Task: estimate the r2SCAN+rVV10 result for fluorinated α-Al2O3 (0001) surface with 15.3 bridging F/nm², after uptake of 2.9 HF/nm² (surface unit cell of 1.37 nm²) (remark: a rebuilt layer, which a real surface needn't reach).
Answer: change in vacuum level on surface modification, aligned to the potential in the slab interior -0.28 eV

Task: estimate the r2SCAN+SOC result for krutaite (CuSe2) (r2SCAN-optimized geometry).
Answer: ρ₀ × λ, isotropic constant electron mean free path 15.4 ×10⁻¹⁶ Ω m²

Q: What does LAK on r2SCAN geometries give for an In atom (bonded to 5 O at 2.06 to 2.26 Å) in amorphous indium gallium zinc oxide with an atomic ratio of In:Ga:Zn = 2:2:1 (defect-free quenched configuration #3) (remark: such values missed their lab check, which had only other elements; a learned potential made the glass)?
A: The ¹¹⁵In quadrupolar coupling constant C_Q is 277 MHz.

Q: What does LC-ωPBE-D3(BJ)/SMD//B3LYP-D4 give for the Si-O bond-breaking step in wet etching of SiO2 (modeled by the Si(OSiH3)F2-OSiH3 cluster) by liquid water (associative mechanism, in pure water, 3 extra water molecules treated explicitly) (remark: this method missed its lab check)?
A: The ΔG(separated reactants → reactant complex) at 25 °C is 26.6 kJ mol⁻¹, the activation free energy from the separated reactants to the first transition state (Si–O bond formation) at 25 °C is 41.9 kJ mol⁻¹, the G(first intermediate, adduct) − G(separated reactants) at 25 °C is 26.5 kJ mol⁻¹, the Gibbs free energy of the second intermediate (adduct) relative to the separated reactants at 25 °C is 35.1 kJ mol⁻¹, the TS3 free energy referenced to the free reactants (H transfer, 25 °C) is 38.3 kJ mol⁻¹ and the relative Gibbs energy of intermediate 3 (adduct, 25 °C, separated reactants = 0) is 38.8 kJ mol⁻¹.

Task: estimate the RPBE//r2SCAN+rVV10 result for the reaction O(g) → O(surface) on Si0.5Ge0.5(100)-(2×1), with one Cl on each dimer atom, after adsorbing 19.6 O per nm² (1.23 nm² cell) (remark: r2SCAN+rVV10 missed its lab check on metals; a rebuilt layer, which a real surface needn't reach; one random arrangement of the alloy).
Answer: mean reaction energy between zero coverage and this coverage -6.21 eV

Task: estimate the r2SCAN result for heavily doped GaAs (F-43m) with 1.56% substitution of As by Te ([Te] = 3.4×10²⁰ cm⁻³) (periodic neutral impurities, r2SCAN lattice of the undoped host, spin-orbit coupling neglected) (remark: not checked against measurements).
Answer: zone-folding-corrected Fermi velocity ratio vF(doped)/vF(undoped band) 1, spectral weight of the unfolded band at the Fermi surface 99 %, site-projected band weight on Te (Fermi surface) 1.0 % and projected weight of the undoped band on the atom to be replaced, at the Fermi surface 0.6 %

Task: estimate the r2SCAN result for phosphorus substituted for silicon at the (131) twin boundary in C54-structured TiSi2 (substituted atom: Si, distance to boundary plane: 1.1 Å, area per solute: 0.73 nm², axis convention: a < b < c) (remark: not checked against measurements).
Answer: E_seg relative to a substitutional site in bulk TiSi2 (negative if bound) -0.10 eV

Task: estimate the r2SCAN-D4//ωB97X-D3(BJ) result for the gas-phase ion-pair formation e⁻ + Mg(OH)(OiPr) → Mg(OH)⁻ + OiPr⁺ (rearranged) + e⁻ (remark: not checked against measurements).
Answer: thermochemical reaction threshold ΔE(0 K) 8.52 eV

Q: What does r2SCAN+rVV10 give for a single ruthenium adatom on ruthenium (0001) with germanium on a quarter of the top-layer lattice sites (remark: this method missed its lab check on metal adatoms; the slab's magnetism may be an artefact; the added element's arrangement is assumed)?
A: The adatom adsorption energy E_ads (gas-phase atom as zero, negative if bound) is -4.728 eV.

Q: What does harmonic transition-state theory on rev-vdW-DF2 give for the reaction MoO2(CH3)I* → MoO2I* + CH3* on Mo(110) (remark: this method missed its lab check on barriers; a bond is so stretched that an adsorbate may be little more than its pieces; the barrier may be too low, as DFT didn't follow the whole path)?
A: The common logarithm of the rate constant of the back reaction in s⁻¹ per site, at 300 °C and unit coverages is 5.1.

Q: What does HSE06-D3(BJ)//r2SCAN+rVV10 give for the reaction N-H* + Ta(NtBu)(NMe2)3 → N-Ta(NHtBu)(NMe2)3* (Ta(NtBu)(NMe2)3 = (tert-butylimido)tris(dimethylamido)tantalum) on a-Si3N4 slab terminated by NH2 (4.3 nm⁻²) and NH (4.3 nm⁻²) (1.16 nm² surface unit cell) (remark: r2SCAN+rVV10 missed its lab check on barriers; its edge-sharing tetrahedra may be unusually reactive; one patch of a glass that a learned potential made; the slab has a lower form)?
A: The transition-state energy referenced to the reactants at infinite separation is -0.54 eV.

Q: What does r2SCAN give for polar orthorhombic (Pca21) HfO2 with Lu on 6.25% of the cation sites and compensating vacancies on 1.56% of the O sites ((001) thin film under 0% epitaxial strain, equal biaxial, one Hf30Lu2O63 SQS supercell, single-domain, Cartesian 1 along the longest lattice vector of the polar cell, 3 along +P with fluorite as the zero of polarization) (remark: not checked against measurements)?
A: The elastic constant C44 is 90 GPa, the elastic constant C55 is 83 GPa and the elastic constant C66 is 123 GPa.

Task: estimate the CCSD(T)//PBE0-D3(BJ) result for the gas-phase reaction Cr(CO)5 → Cr(CO)4 + CO.
Answer: bond dissociation enthalpy at 298 K 162.0 kJ mol⁻¹

Q: What does r2SCAN give for Σ3 (111)[1-10] symmetric tilt grain boundary of CsCl-structured NiAl with substitutional Si on Ni sites (7.04 solute atoms/nm²)?
A: The d_min(Si-Ni) is 2.30 Å, the d_min(Si-Al) is 2.68 Å, the net Bader charge of the Si solute atom is -0.70 e and the normal expansion relative to the clean grain boundary is 0.57 Å.

Q: What does HSE06-D3(BJ)//r2SCAN+rVV10 give for the reaction CuH* + Cl* + H2(g) → CuH2* + HCl(g) at a top Cu atom (originally bonded to 4 Cl) on (001)-oriented CuCl2 surface (surface unit cell of 1.67 nm²) (remark: not checked against measurements; a lower magnetic state may exist; a state may be metastable; an electron also moves, which the equation doesn't show; electrons also move or pair; includes a rearrangement of the surface; its electronic state is in doubt)?
A: The reaction energy of the ligand uptake step is 0.33 eV.

Q: What does transition-state theory on rev-vdW-DF2//r2SCAN+rVV10 give for the reaction Si(nPr)(OMe)3 → Si(nPr)(OMe)2* + OMe* (Si(nPr)(OMe)3 = trimethoxy(propyl)silane) on clean (100)-oriented TiN surface (in-plane cell area 1.16 nm², pressure of the gas 10 Pa) (remark: this method missed its lab check on sticking probabilities; crowded by its periodic images)?
A: The activation energy for reaction out of the adsorbed state from the Arrhenius equation at 250 °C is 0.86 eV, the common logarithm of the forward reaction rate coefficient (per second, from the adsorbed state) at 250 °C is 5.5, the log10(k_rev/s⁻¹) at 250 °C is 6.4 and the log10(r_fwd / s⁻¹) per site at 250 °C, reverse reaction neglected is 4.2.

Q: What does r2SCAN give for an O atom (bonded to 3 In and 1 Zn at 2.07 to 2.33 Å) in amorphous In-Zn-O with In:Zn = 2:1 (defect-free quenched configuration #2) (remark: such values missed their lab check; a learned potential made the glass)?
A: The NQCC C_Q for ¹⁷O is -2.59 MHz and the electric-field-gradient (EFG) asymmetry η is 0.83.

Q: What does r2SCAN give for Si substituting for Co at the coincidence interface of Si-terminated CoSi2(111) with Ru(0001) (substituting for Co 1.4 Å from the interface plane, one antisite atom per 0.86 nm², matched at 7:13 surface cells, rotated by 5.2°, Ru strained by 2% and 2%) (remark: not checked against measurements; an idealized interface, with no sites tried inside the Ru)?
A: The E_seg relative to a substitutional site in bulk CoSi2 (negative if bound) is 0.01 eV.

Task: estimate the ωB97X-D3(BJ) result for the reactant complex of the gas-phase reaction MoCl5 + SiF(OH)(OSiH3)2 → Mo(OSiF(OSiH3)2)Cl4 + HCl (doublet; second reactant: a molecular model of a silanol beside a fluoride; surface modeled: silica).
Answer: entropy difference ΔS vs. free reactants (298 K, 1 bar) -216.2 J/(mol K), net charge of the first reactant fragment from Hirshfeld population analysis -0.03 e and α minus β electron population on the first reactant's atoms 0.98

Q: What does PBEsol give for P at a Σ = 5 (001) twist boundary in fcc Cu (1 solute atom per 0.64 nm²) (remark: only its sign in r2SCAN was checked against measurements)?
A: The ΔW_sep per solute atom (Rice-Wang), solute at the most stable site of either fracture surface, negative for embrittlement is -0.57 eV.

Task: estimate the PBE0-D3(BJ)//ωB97X-D3(BJ) result for gaseous RuF2(CO)2⁺ (quartet, cation of: dicarbonyldifluororuthenium).
Answer: change in electronic energy from quartet to doublet 0.43 eV

Task: estimate the r2SCAN ΔSCF result for an O atom (of a hydroxyl; neighbours Zn at 1.95 Å (which has 4 O), In at 2.23 Å (5 O); H at 0.996 Å; 1.0 Å from the defect) at interstitial H (charge -1; as a hydroxyl; nearest metals Zn at 2.4 Å, Zn at 2.5 Å, In at 2.6 Å, Zn at 2.7 Å and In at 2.9 Å) in amorphous In-Zn-O with In:Zn = 1:5 (remark: a learned potential made the glass; it may ionize in a larger cell; metals trap two of the electrons, and in HSE06 such forms are almost never as stable as charge +1; without the cell's charged background, about 0.2 eV higher per unit of positive charge).
Answer: oxygen 1s core-level binding energy minus its mean value in the film without defects 0.10 eV

Q: What does CCSD(T)//ωB97X-D3(BJ) give for the gas-phase dissociation HfO → Hf + O (remark: not checked against measurements; includes a large, rough spin-orbit shift; an atom's spin-orbit lowering may be too small)?
A: The ΔE_diss(0 K) is 8.44 eV.

Task: estimate the LDA on r2SCAN+rVV10 geometries result for a freestanding GaN thin film with (0001) orientation and 6 cation layers derived from the wurtzite structure (P63mc) (3 H⁺ on the negative surface balanced by as many OH⁻ on the positive surface, adsorbed in a 35 Å² (2×2) cell) (remark: not checked against measurements).
Answer: surface energy per unit area (mean of both faces, relative to the crystal and free H2O at 0 K) 0.12 J m-2, ΔE vs. bulk WZ (P63mc) + free H2O at 0 K 21.9 meV per cation and E(products) − E(reactants) per pair of charges put on the faces when the bare slab takes up H2O -4.536 eV

Task: estimate the PBEsol result for Th at the coherent interface of Ir(111) with Ru(0001) (one solute atom per 0.77 nm², matched at 1:1 surface cells, rotated by 0°, Ru strained by 0.5% and 0.5%) (remark: not checked against measurements; an idealized interface, with no sites tried inside the Ru).
Answer: E_seg at the most favorable segregation site, relative to a substitutional site in bulk Ir (negative if bound) -0.03 eV

Q: What does LAK on r2SCAN geometries give for an In atom (bonded to 4 O; 3.72 Å from the defect) at an O vacancy (charge 0; the missing O was bonded to 3 In; nearest metals In at 1.9 Å, In at 2.5 Å, In at 2.5 Å, In at 3.1 Å and In at 3.3 Å) in amorphous In-Zn-O with In:Zn = 5:1 (remark: such values missed their lab check, which had only other elements; a learned potential made the glass; it may ionize in a larger cell)?
A: The ¹¹⁵In quadrupolar coupling constant C_Q is -146 MHz.

Q: What does PBE0-D3(BJ)//ωB97X-D3(BJ) give for the bimolecular gas-phase exchange Ni(CH2CHCH2)2 + AlCl3 → Ni(CH2CHCH2)Cl + Al(CH2CHCH2)Cl2 (remark: not checked against measurements; a lower saddle may exist)?
A: The singlet TS enthalpy at 298 K with respect to the isolated reactants (step 1 of 2) is -44.6 kJ mol⁻¹.

Q: What does LAK give for interstitial F in a stack of orthorhombic Hf0.5Zr0.5O2 between TiN(111) electrodes with 5.6 more O per nm² (2.4 Å from the electrode's outer plane at interface 1, 6.3×10¹³ per cm²) (remark: one site in one model)?
A: The Bader electrons gained by the electrode from the defect is -0.37 and the net Bader charge of the F atom is -0.81 e.

Q: What does PBE0-D3(BJ)/SMD//B3LYP-D4 give for Cl2 oxidation of the Ge–Ge linkage of Ge(GeH3)(OH)2-GeH3 (a molecular model of germanium) in water (single-step oxidation in 1 M etchant, 3 extra water molecules treated explicitly) (remark: this method missed its lab check)?
A: The ΔG(separated reactants → reactant complex) at 25 °C is 13.4 kJ mol⁻¹, the Gibbs energy of the transition state relative to the separated reactants (2 Ge-Cl bonds form, Ge-Ge breaks and Cl-Cl breaks, 25 °C) is 59.2 kJ/mol and the ΔG of the product complex vs. separated reactants (25 °C) is -288.8 kJ mol⁻¹.

Q: What does r2SCAN+rVV10 + harmonic transition-state theory on rescaled rev-vdW-DF2 geometries and vibrations give for O penetration into Ir(111) (θ_O = 10.3 nm⁻² (6 atoms/cell), least-bound adatom, IS: lowest on-surface minimum, FS: lowest subsurface minimum at depth ≤ 2.15 Å, rest of the adlayer still adsorbed) (remark: not checked against measurements; the saddle leads to a state with a displaced host atom)?
A: The decimal logarithm of the rate constant k in reciprocal seconds at 200 °C is -14.3, the decimal logarithm of the rate constant k in reciprocal seconds at 300 °C is -9.6 and the decimal logarithm of the rate constant k in reciprocal seconds at 400 °C is -6.2.

Task: estimate the optB88-vdW//rev-vdW-DF2 result for an adlayer of atomic N on Al-terminated Al3Ta(110) (1.4 nm² cell) (remark: not checked against measurements; the surface itself rearranges; lies above a mixture of thinner and denser layers in rev-vdW-DF2).
Answer: average formation energy per adsorbate at a coverage of 4.3 nm⁻², relative to gas-phase N2 -1.04 eV and average formation energy per adsorbate at a coverage of 6.5 nm⁻², relative to gas-phase N2 -1.01 eV

Task: estimate the HSE06 result for a Ga dangling bond (backed by three N) with Ge in place of the Ga near the interface of Al2SiO5 on GaN(0001) (0.8 Å into the GaN from interface 1, the Ga face, (0001), of GaN against Al2SiO5) (remark: one site in one model; this method missed its lab check).
Answer: Fermi-contact term A_iso for Ge-73, atom of highest spin density, q = +1 -466.7 MHz